First-principles data

the Langmuir–Hinshelwood step cyclo[CCH<sub>2</sub>CH<sub>2</sub>CHCHCH<sub>2</sub>CH<sub>2</sub>CH](a) + O(a) → cyclo[CCH<sub>2</sub>CH<sub>2</sub>CHCHCH<sub>2</sub>CHCH](a) + OH(a) over Rh(100) was studied in rev-vdW-DF2 (remark: not checked against measurements), where its reaction energy E<sub>rxn</sub>, non-interacting separate adsorbates equals -0.62 eV. Within DD-PBE0 on HSE06 geometries, the Ca<sub>Si</sub> defect in 4H-silicon carbide (P6<sub>3</sub>mc, #186) (4H polytype, charge +1, spin 3/2, on the quasi-cubic site of Si, about Cs symmetry, nucleus: C with 4 Si at 1.86 to 1.90 Å, 5.54 Å from the atom with the most spin, mean of 2 alike) (remark: a state with opposed spins is lower; the ground state is unsure) is found to have an isotropic ¹³C hyperfine coupling constant of 2.94 MHz, a ¹³C anisotropic hyperfine parameter b (A∥ = a + 2b) of 2.48 MHz and a Voronoi spin population of the atom of 0.064 electrons. An O atom (neighbours Zn at 1.91 Å (which has 4 O), Zn at 1.94 Å (4 O), Zn at 1.95 Å (4 O), Zn at 2.11 Å (4 O)) in In-Zn-O in the amorphous phase (In:Zn at. ratio 1:5) (sample 4, generated by quenching, no defect introduced, smeared by 1 eV, energy axis anchored to the peak position measured for ZnO) was studied in r²SCAN with half a core hole (remark: not checked against measurements; a learned potential made the glass), where its O K-edge XAS cross section at the maximum of the sole peak equals 1.43 Mb. The added Fe atom (originally bonded to 4 Fe) on adatom on Fe(110) (1.44 nm² supercell) was studied in r²SCAN+rVV10, where its net Bader charge on the Fe atom equals 0.10 e and its length of the shortest bond between Fe and a surface atom equals 2.33 angstrom. Within r²SCAN, an O atom (bonded to 2 Ga and 1 Zn; 3.03 Å from the defect) at an O vacancy (charge 0; the missing O was bonded to 2 Ga and 1 Zn; nearest metals Ga at 1.5 Å, Ga at 1.5 Å, Zn at 2.3 Å, Ga at 2.9 Å and Ga at 3.3 Å) in Ga-Zn-O in the amorphous phase (Ga:Zn at. ratio 2:1) (remark: such values missed their lab check; a learned potential made the glass; the sign means little, as η is near 1) is found to have an oxygen-17 quadrupolar coupling C_Q of -4.64 MHz and an asymmetry parameter η of the electric field gradient tensor of 0.93. Within r²SCAN, cadmium telluride (F-43m, #216) (stretched equally in all directions within (100), thickness unconstrained) is found to have a relative volume change at 0.8% biaxial strain of 0.5 %, a relative volume change at 2% biaxial strain of 1.2 %, a relative volume change at 4% biaxial strain of 2.1 %, a relative volume change at 6% biaxial strain of 2.7 %, a relative volume change at 8% biaxial strain of 2.9 % and a relative volume change at 10% biaxial strain of 2.7 %. A nearest-neighbor As<sub>Ge</sub>–H<sub>i</sub> pair in rutile germanium oxide (charge 0, C1 symmetry, local vibrational mode: the 2nd highest of 2, a bend or wag of H across its bond to O) was studied in PBEsol at r²SCAN's lattice, where its harmonic wavenumber equals 1271 cm-1. Within transition-state theory with Eckart tunneling on ωB97M-V//ωB97X-D3(BJ), the gas-phase protolysis Rh(MeCp)(chd) + HI → Rh(chd)I + MeCpH (MeCpH: 1-methylcyclopentadiene, chd: 1,3-cyclohexadiene) (remark: this method missed its lab check on rates) is found to have a log10 of the per-collision reaction probability at 100 °C in the high-pressure limit of -12.6, a log10 of the per-collision reaction probability at 200 °C in the high-pressure limit of -10.8, a log10 of the per-collision reaction probability at 300 °C in the high-pressure limit of -9.7 and a log10 of the per-collision reaction probability at 400 °C in the high-pressure limit of -8.9. a near-interface Si dangling-bond defect backed by one Si and two O in SiO<sub>2</sub> on Si(110) (1.4 Å into the amorphous SiO2 from interface 1, total charge 0, reaction: Si-F + H2O → Si-OH + HF) was studied in r²SCAN (remark: one path at one site in one model; the products have a lower arrangement; not checked against measurements), where its product-state energy referenced to the isolated neutral passivated defect and gaseous H<sub>2</sub>O equals 0.67 eV. Within HSE, O on N's site with added H near the interface of Si3N4 on the polar faces of GaN (1.4 Å into the GaN from interface 1, the Ga face, (0001), of GaN against Si3N4) (remark: one site in one model; its depth differs with its charge; not checked against measurements) is found to have a ΔE(passivation) with H<sub>2</sub> molecules as the source or sink of atoms, for ε<sub>F</sub> at midgap in GaN (negative values exothermic) of -0.56 eV. Within PBEsol ΔSCF on r²SCAN+rVV10 geometries, a Si atom (in SiH; bonded to H, and to 3 Co of the surface) of the adsorbed product of the step SiH2* → SiH* + H* (earlier: SiH4 dissociates at its bond to H, then the fragment gives H to the face) on bare Co(0001) (coverage 1.19 per nm²) (remark: not checked against measurements; the product may have lower forms) is found to have a work-function-corrected Si 2p3/2 binding energy shift vs. Si with 4 bonded H neighbours in SiH<sub>4</sub> vapour (Φ of the adsorbate-free surface added) of -2.74 eV. Within HSE06-D3(BJ)//r²SCAN+rVV10, the reaction Ni* + en(g) → Ni(en)* (en = ethylenediamine) at the added Ni atom (originally bonded to 4 Cl) on NiCl2(10-14) with one added NiCl2 unit (1.44 nm² cell) (remark: not checked against measurements) is found to have an energy of reaction for ligand uptake of -2.80 eV. Within RPBE on rescaled rev-vdW-DF2 geometries, Sc in place of one Ru atom 3.9 Å below the stepped Ru(10-15) surface (remark: the same calculation in rev-vdW-DF2 missed its lab check on pure metals) is found to have a Sc-for-Ru substitution energy vs. solid scandium and ruthenium of -0.44 eV. Within PBEsol ΔSCF on r²SCAN+rVV10 geometries, a C atom (in C8H20N2Si; bonded to 2 H, N and C; C-N 1.49 Å, C-C 1.52 Å) of reacted SiH2(NEt2)2 (split into C8H21N2Si (on Mo) and H (on Mo)) on adsorbate-free Mo (110) facet (surface coverage 0.65 nm⁻²) (remark: not checked against measurements; other products may be lower) is found to have a core-level C 1s binding-energy shift (relative to C bonded to 2 H, N and C in gaseous SiH2(NEt2)2, after adding the adsorbate-free surface's work function) of -0.56 eV. monoclinic P21/c ZrO<sub>2</sub> with 3.12% anion-site C doping and 3.12% of O sites vacant for charge compensation (Zr<sub>32</sub>C<sub>2</sub>O<sub>60</sub> cell at its equilibrium lattice parameters) was studied in DFT-LDA (remark: not checked against measurements), where its energy relative to the polar orthorhombic Pca2_1 phase equals -28.1 meV per formula unit. Within HISS, W_Si close to the SiO<sub>2</sub>–Si<sub>3</sub>N<sub>4</sub> interface (at a depth of 1.2 Å in amorphous SiO<sub>2</sub> from interface 2, with 1 N and 3 O nearest neighbors) (remark: one site in one model; shallow levels aren't counted; includes a wider rearrangement of the stack) is found to have an equilibrium trap charge state with E<sub>F</sub> at E<sub>v</sub> of a-Si<sub>3</sub>N<sub>4</sub> of 1 e and an equilibrium defect charge in the n-type limit, E<sub>F</sub> = E<sub>C</sub> of amorphous Si<sub>3</sub>N<sub>4</sub> of -2 e. the metathesis reaction RhCl3 + SiH2I2 → RhCl2I + SiH2ClI in the gas phase was studied in ωB97M-V//ωB97X-D3(BJ) (remark: not checked against measurements; a ground state's spin is unsure), where its ΔH‡(298 K) relative to separated reactants on the singlet surface equals -54.0 kJ/mol. interstitial Au in amorphous Ta<sub>39</sub>Al<sub>14</sub>N<sub>47</sub> (largest interstitial voids as initial sites, relaxed, arithmetic mean over sites) was studied in RPBE on r²SCAN geometries (remark: the same calculation in r2SCAN missed its lab check; a learned potential made the glass; single hops understate the barrier to diffusion), where its migration barrier of the lowest-energy single hop, relative to its starting site equals 1.29 eV and its solution energy at the transition state of the lowest-barrier hop (bulk Au reference) equals 3.19 eV. the Ge–Si oxidation reaction between HO<sub>2</sub>⁻ and the GeH<sub>2</sub>(SiH<sub>3</sub>)–SiH<sub>3</sub> molecular cluster model of SiGe in aqueous solution (stepwise oxidative pathway, 1 M etchant, 4 added explicit waters) was studied in LC-ωPBE-D3(BJ)/SMD//B3LYP-D4 (remark: this method missed its lab check), where its ΔG<sub>PC</sub> relative to isolated reactants (T = 25 °C) equals -410.5 kJ/mol. An O atom (bonded to 1 In and 2 Ga; 3.43 Å from the defect) at an O vacancy (charge +2; the missing O was bonded to 2 In and 1 Ga; nearest metals Ga at 2.0 Å, In at 2.4 Å, In at 2.4 Å, Zn at 3.1 Å and Ga at 3.3 Å) in amorphous 2:1:2 indium-gallium-zinc oxide was studied in LAK on r²SCAN geometries (remark: such values missed their lab check; a learned potential made the glass), where its oxygen-17 quadrupolar coupling C_Q equals 4.80 MHz. the gas-phase insertion RhCl3 + SiF2 → Rh(SiClF2)Cl2 was studied in collision theory for hard spheres 5 Å across (remark: not checked against measurements; no saddle was found, and the real rate may be far lower; needs a change of spin, so may be far slower; may be far slower at low pressure), where its singlet-channel upper bound on log₁₀[k<sub>∞</sub>(100 °C)/(cm³ molecule⁻¹ s⁻¹)] equals -9.5, its singlet-channel upper bound on log₁₀[k<sub>∞</sub>(200 °C)/(cm³ molecule⁻¹ s⁻¹)] equals -9.5, its singlet-channel upper bound on log₁₀[k<sub>∞</sub>(300 °C)/(cm³ molecule⁻¹ s⁻¹)] equals -9.4 and its singlet-channel upper bound on log₁₀[k<sub>∞</sub>(400 °C)/(cm³ molecule⁻¹ s⁻¹)] equals -9.4. Mn substituting for Al at the Σ9 (221)[1-10] symmetric tilt grain boundary in CsCl-type RuAl (most stable site, one solute atom per 0.80 nm²) was studied in r²SCAN, where its nearest Ru neighbour distance from the Mn solute equals 2.51 angstrom, its nearest Al neighbour distance from the Mn solute equals 2.72 angstrom, its Bader charge of solute Mn equals 0.69 e, its atomic magnetic moment of the Mn solute, Hirshfeld partitioning equals 3.31 Bohr magnetons and its Mn solute Voronoi volume equals 14.2 Å³. Within r²SCAN, interstitial C near the interface of Al2O3 on 4H-SiC(0001) (3.1 Å into the amorphous Al2O3 from interface 1, the Si face, (0001), of 4H-SiC against Al2O3, bonded to 1 Al + 2 O at charge +2, bonded to 4 Al at charge -4) (remark: one site in one model; includes a wider rearrangement of the stack; the defect moves or rebonds away from this site; not converged with the cell's size; its depth differs with its charge; the same calculation in HSE06 missed its lab check) is found to have a thermodynamic transition level ε(-3/-4) relative to the 4H-SiC valence band maximum of 1.89 eV. Within rev-vdW-DF2, the elementary step Si<sub>3</sub>H<sub>8</sub>* → SiH<sub>3</sub>SiH<sub>2</sub>SiH<sub>2</sub>* + H* on the Si-precovered (7.6 per nm²) Si-terminated IrSi(011) surface, axes b < a < c (supercell area of 1.57 nm²) (remark: not checked against measurements) is found to have a reaction energy E<sub>rxn</sub>, non-interacting separate adsorbates of -0.99 eV. Within r²SCAN, an O atom (bonded to 3 In and 1 Zn; 3.89 Å from the defect) at interstitial H (charge -1; as H on metal; nearest metals Zn at 1.7 Å, In at 1.8 Å, Zn at 2.8 Å, Ga at 3.1 Å and In at 3.2 Å) in amorphous 3:1:1 indium-gallium-zinc oxide (remark: not checked against measurements; a learned potential made the glass; usually not the lowest form at this charge; without the cell's charged background, about 0.2 eV higher per unit of positive charge; with the core hole its sign may differ) is found to have an initial-state O 1s core-level binding energy shift relative to the O average in the defect-free film of -0.24 eV and an O 1s binding energy shift without final-state effects, relative to the same atom in the absence of the defect of -0.13 eV. Within rev-vdW-DF2, a parallel bilayer of CdI2-type ZnCl2 on GaS sliding from AbbA BcA to AbbA CaB stacking (sites lettered from the bottom, anions in capitals, strained to a common lattice) (remark: not checked against measurements) is found to have a lattice parameter a of 3.582 angstrom, a change in the electrostatic potential step (top vacuum minus bottom vacuum) of 13.9 mV, a switchable P_2D (half the absolute change in vertical dipole per area) of 0.062 pC/m and a peak interlayer shear stress (out of AbbA BcA stacking) of 237 MPa. Within rev-vdW-DF2, the saddle-point configuration for an inward O hop at the W(110) surface (weakest-bound atom of a 10.5 atoms/nm² O adlayer (6 per supercell), between its preferred adsorption site and its preferred subsurface site in the top 2.15 Å, others still adsorbed) (remark: the saddle leads to a state with another adatom moved) is found to have a max. host atom displacement (combined effect of all O in the cell) of 0.37 angstrom and a host-lattice strain energy per cell due to all O atoms of 1.60 eV. the reaction 7 Al(CH3CH(CH2)CH3)3(g) + ZrI4(g) → ZrAl3(s) + 4 Al(CH3CH(CH2)CH3)2I(g) + 13 CH3C(CH2)CH3(g) + 13/2 H2(g) was studied in r²SCAN+rVV10//rev-vdW-DF2 (remark: this method missed its lab check, putting depositions too far uphill), where its electronic energy change of the reaction, ΔE equals 8.89 eV, its Gibbs free energy change at 200 °C for gaseous reactants and products each at 1 bar equals -3.96 eV, its Gibbs free energy change at 300 °C for gaseous reactants and products each at 1 bar equals -6.25 eV and its Gibbs free energy change at 400 °C for gaseous reactants and products each at 1 bar equals -8.55 eV. Within r²SCAN + Landauer transport, Ru replacing Al at the Σ = 3 (112)[1-10] symmetrical tilt grain boundary in Cu3Au-type Al<sub>3</sub>Sc (GB solute coverage = 1.22 atoms nm⁻²) (remark: this method missed its lab check on pure metals' clean boundaries; may not be converged) is found to have a solute contribution to the specific grain boundary resistance of 0.44 fΩ m², a RA product of 2.21 fΩ m², a mean electron reflectance of 55.4 % and a Landauer conductance per unit area of 0.2504 ×10¹⁵ S/m². polar orthorhombic (Pca21) Hf0.5Zr0.5O2 with Sr on 6.25% of the cation sites and Nb on 12.5% of the cation sites (stress-free, one quasi-random Hf13Zr13Nb4Sr2O64 cell, uniform polarization reversal through the tetragonal structure) was studied in r²SCAN+rVV10 (remark: not checked against measurements), where its energy difference between the reversed and initial states at fixed dopant positions equals -20.1 meV per formula unit and its P<sub>s</sub> = ΔP/2 along the c axis equals 50.7 μC/cm². Within RPBE//r²SCAN+rVV10, the reaction SiH2Cl* → SiHCl* + H* (decomposition of an adsorbed fragment; the group's H moves to a surface Si atom that is three or more bonds from its site, and its Si atom bonds to a surface Si atom that is two bonds from its site) at the two atoms of one dimer (Si-SiH2Cl and Si-Cl) on otherwise clean Si(001)-2×1 with one P atom in the nearest like top site not bonded to the site (2.36 nm² supercell) (remark: not checked against measurements; a bare dimer is flat rather than buckled in some state; the reference surface relaxed to a lower form) is found to have a reaction energy to the product, at the best site found of -0.79 eV. Within r²SCAN+rVV10, Ag(111) with adsorbed NH<sub>2</sub> and no other surface species or termination layer (not dissociated, surface concentration 0.87E14 cm-2) is found to have a slab deformation energy of 0.09 eV, an adsorbate preparation energy of 0.02 eV, an interaction term of the adsorption energy, with adsorbate and surface in their deformed geometries of -2.01 eV, an adsorption energy contribution from nonlocal vdW correlation of -0.16 eV, a ΔZPE of adsorption of 0.16 eV and an ω<sub>max</sub> of the adsorbate (harmonic) of 3553 cm-1.